DFT results

Q: What does MACE-MPA-0 (machine-learned potential) give for rhombohedral CoPdGeSi3 (R3m) (using the CoNiGeSi3 cell parameters)?
A: The arithmetic mean of the Voigt and Reuss shear moduli is 19.15 GPa, the aggregate Young's modulus Y (VRH) is 55.83 GPa, the second-order elastic constant C11 is 266.1 GPa, the second-order elastic constant C12 is 196.0 GPa, the second-order elastic constant C13 is 214.2 GPa and the second-order elastic constant C33 is 220.7 GPa.

Task: estimate the SevenNet-0 (machine-learned potential) result for rhombohedral YSiO (R-3m).
Answer: arithmetic mean of the Voigt and Reuss shear moduli 31.91 GPa, aggregate Young's modulus Y (VRH) 86.22 GPa, second-order elastic constant C11 135.4 GPa, second-order elastic constant C12 78.26 GPa, second-order elastic constant C13 67.65 GPa and second-order elastic constant C33 171.0 GPa

Q: What does EAM (force field) give for orthorhombic Ni2Co7 (Immm)?
A: The arithmetic mean of the Voigt and Reuss shear moduli is 66.21 GPa, the aggregate Young's modulus Y (VRH) is 176.7 GPa, the Poisson's ratio (Hill) is 0.334, the longitudinal sound velocity v_l (polycrystalline) is 5.497 km s⁻¹, the transverse acoustic velocity v_T in polycrystalline form is 2.743 km s⁻¹ and the Debye temperature from elastic constants is 410.6 K.

Q: What does r2SCAN meta-GGA give for trigonal InGaWO6 (P-31c)?
A: The arithmetic mean of the Voigt and Reuss shear moduli is 77.20 GPa, the aggregate Young's modulus Y (VRH) is 202.7 GPa, the second-order elastic constant C11 is 331.1 GPa, the second-order elastic constant C12 is 158.2 GPa and the second-order elastic constant C13 is 120.6 GPa.

Q: What does r2SCAN meta-GGA give for Mg2MnPN4 (Fmm2)?
A: The arithmetic mean of the Voigt and Reuss shear moduli is 86.53 GPa, the aggregate Young's modulus Y (VRH) is 220.8 GPa, the Γ-point frequency of the computational cell's topmost phonon branch is 896.4 cm-1, the largest on-site spin moment is 3.458 μB, the Poisson's ratio (Hill) is 0.276 and the longitudinal sound velocity v_l (polycrystalline) is 8.862 km s⁻¹.

Task: estimate the MACE-MPA-0 (machine-learned potential) result for MnCdGe2As4 (I-4).
Answer: arithmetic mean of the Voigt and Reuss shear moduli 15.61 GPa, aggregate Young's modulus Y (VRH) 42.53 GPa, second-order elastic constant C11 65.97 GPa, second-order elastic constant C12 49.19 GPa, second-order elastic constant C13 43.04 GPa and second-order elastic constant C33 62.62 GPa

Task: estimate the MACE-MPA-0 (machine-learned potential) result for tetragonal Rh5Ni3 (I-4m2).
Answer: arithmetic mean of the Voigt and Reuss shear moduli 107.6 GPa, aggregate Young's modulus Y (VRH) 280.4 GPa, second-order elastic constant C11 334.8 GPa, second-order elastic constant C12 190.7 GPa, second-order elastic constant C13 185.8 GPa and second-order elastic constant C33 346.9 GPa

Task: estimate the MACE-MPA-0 (machine-learned potential) result for tetragonal Fe7Ga (I4/mmm).
Answer: arithmetic mean of the Voigt and Reuss shear moduli 81.57 GPa, aggregate Young's modulus Y (VRH) 213.0 GPa, second-order elastic constant C11 314.5 GPa, second-order elastic constant C12 79.10 GPa, second-order elastic constant C13 154.3 GPa and second-order elastic constant C33 237.1 GPa